Simulation summary

Within GGA-PBEsol, polar orthorhombic (Pca21) Hf0.5Zr0.5O2 with Ho on 12.5% of the cation sites and compensating vacancies on 3.12% of the O sites (zero stress, single Hf14Zr14Ho4O62 SQS, single domain, axis 1 ∥ long axis, axis 3 ∥ P (fluorite reference)) (remark: not checked against measurements; functionals disagree widely) is found to have a piezoelectric strain coefficient d33 of -1.2 pm/V and an effective thin-film piezoelectric constant d33,f, clamped in plane, along c of -1.52 pm/V. wurtzite Al0.67Sc0.33N with substitutional Hf (8.33% of cations) and substitutional C (8.33% of anions) (fully relaxed, single Al28Sc16Hf4C4N44 SQS, single domain) was studied in DFT-LDA (remark: the same calculation in r2SCAN+rVV10 missed its lab check), where its piezoelectric strain coefficient d33 equals 55.7 pm/V, its piezoelectric strain coefficient d31 equals -18.8 pm/V, its piezoelectric strain coefficient d15 equals -1.6 pm/V and its effective thin-film piezoelectric constant d33,f, clamped in plane, along c equals 22.24 pm/V. wurtzite ZnS with Mg on 16.7% of the cation sites (stress-free, one quasi-random Zn40Mg8S48 cell, single domain) was studied in HSE (remark: not checked against measurements), where its piezoelectric strain coefficient d33 equals 3.0 pm/V, its piezoelectric strain coefficient d31 equals -1.7 pm/V, its piezoelectric strain coefficient d15 equals -4.4 pm/V and its effective thin-film piezoelectric constant d33,f, clamped in plane, along c equals 1.84 pm/V. Within HSE, the wurtzite polymorph of GaN with P substituting for 8.33 of every 100 anions (fully relaxed Ga48P4N44 supercell, single-domain) (remark: the same calculation in r2SCAN+rVV10 missed its lab check) is found to have a piezoelectric strain coefficient d33 of 2.4 pm/V, a piezoelectric strain coefficient d31 of -1.2 pm/V, a piezoelectric strain coefficient d15 of -2.7 pm/V and an effective thin-film piezoelectric constant d33,f, clamped in plane, along c of 1.84 pm/V. wurtzite GaN co-doped with Sr (8.33% of cation sites) and Zr (8.33% of cation sites) (fully relaxed, single Ga40Sr4Zr4N48 SQS, single domain) was studied in DFT-LDA (remark: the same calculation in r2SCAN+rVV10 missed its lab check), where its piezoelectric strain coefficient d33 equals 5.1 pm/V, its piezoelectric strain coefficient d31 equals -2.5 pm/V, its piezoelectric strain coefficient d15 equals -4.8 pm/V and its effective thin-film piezoelectric constant d33,f, clamped in plane, along c equals 3.32 pm/V. Within DFT-LDA, polar orthorhombic (Pca21) ZrO2 with Mg on 6.25% of the cation sites and Ta on 12.5% of the cation sites (stress-free, one quasi-random Zr26Ta4Mg2O64 cell, single domain, axis 1 the long one and 3 along the polarization as counted from fluorite) (remark: not checked against measurements) is found to have a piezoelectric strain coefficient d33 of -3.4 pm/V, a piezoelectric strain coefficient d31 of -1.7 pm/V, a piezoelectric strain coefficient d32 of -2.7 pm/V, a piezoelectric strain coefficient d15 of -2.0 pm/V, a piezoelectric strain coefficient d24 of 9.9 pm/V and an effective thin-film piezoelectric constant d33,f, clamped in plane, along c of -4.93 pm/V. the wurtzite polymorph of ZnO with S substituting for 8.33 of every 100 anions (fully relaxed Zn48O44S4 supercell, single-domain) was studied in r²SCAN (remark: the same calculation in r2SCAN+rVV10 missed its lab check), where its piezoelectric strain coefficient d33 equals 10.8 pm/V, its piezoelectric strain coefficient d31 equals -5.5 pm/V, its piezoelectric strain coefficient d15 equals -12.5 pm/V and its effective thin-film piezoelectric constant d33,f, clamped in plane, along c equals 5.51 pm/V. Within HSE, polar orthorhombic (Pca21) Hf0.5Zr0.5O2 with Sr on 3.12% of the cation sites and W on 3.12% of the cation sites (zero stress, single Hf15Zr15SrWO64 SQS, single domain, axis 1 ∥ long axis, axis 3 ∥ P (fluorite reference)) (remark: not checked against measurements) is found to have a piezoelectric strain coefficient d33 of -2.1 pm/V, a piezoelectric strain coefficient d31 of -9.1 pm/V, a piezoelectric strain coefficient d32 of -1.5 pm/V, a piezoelectric strain coefficient d15 of -6.0 pm/V, a piezoelectric strain coefficient d24 of 6.3 pm/V and an effective thin-film piezoelectric constant d33,f, clamped in plane, along c of -4.42 pm/V. polar orthorhombic (Pca21) Hf0.5Zr0.5O2 with Li on 6.25% of the cation sites and compensating vacancies on 4.69% of the O sites (zero stress, single Hf15Zr15Li2O61 SQS, single domain, axis 1 ∥ long axis, axis 3 ∥ P (fluorite reference)) was studied in HSE (remark: not checked against measurements; the polar phase is strongly distorted; functionals disagree widely), where its piezoelectric strain coefficient d33 equals 0.4 pm/V and its effective thin-film piezoelectric constant d33,f, clamped in plane, along c equals -0.04 pm/V. polar orthorhombic (Pca21) HfO2 with Y on 6.25% of the cation sites and W on 3.12% of the cation sites (zero stress, single Hf29Y2WO64 SQS, single domain, axis 1 ∥ long axis, axis 3 ∥ P (fluorite reference)) was studied in DFT-LDA (remark: not checked against measurements), where its piezoelectric strain coefficient d33 equals -2.7 pm/V, its piezoelectric strain coefficient d31 equals -1.7 pm/V, its piezoelectric strain coefficient d32 equals -1.8 pm/V, its piezoelectric strain coefficient d15 equals -1.5 pm/V, its piezoelectric strain coefficient d24 equals 7.8 pm/V and its effective thin-film piezoelectric constant d33,f, clamped in plane, along c equals -3.88 pm/V. Within r2SCAN+rVV10, polar orthorhombic (Pca21) Hf0.5Zr0.5O2 with La on 3.12% of the cation sites and H on 1.56% of the anion sites (stress-free, one quasi-random Zr16Hf15LaO63H cell, single domain, axis 1 the long one and 3 along the polarization as counted from fluorite) (remark: not checked against measurements) is found to have a piezoelectric strain coefficient d33 of -2.5 pm/V, a piezoelectric strain coefficient d31 of -2.6 pm/V, a piezoelectric strain coefficient d32 of -2.4 pm/V, a piezoelectric strain coefficient d15 of -2.8 pm/V, a piezoelectric strain coefficient d24 of 7.0 pm/V and an effective thin-film piezoelectric constant d33,f, clamped in plane, along c of -4.13 pm/V.